Computed values

Formula; Space group; System; Functional; Remark; Result
Ga₂Ru₂YC; P4/mmm; -; DFT-HSE06; -; heat of formation -0.54 eV per atom
Ta2CrMnCo2; C2/m; -; DFT-r2SCAN; doubtful; theoretical bandgap 0.00 eV
ordered Sc₀.₅In₀.₅YN₂; C2/m; -; AM05; -; cell volume per atom 13.1 Å³ per atom
TaRbSCl₄; C2; -2% biaxial strain in the (010) plane; DFT-PBEsol; -; static dielectric constant κ 7.5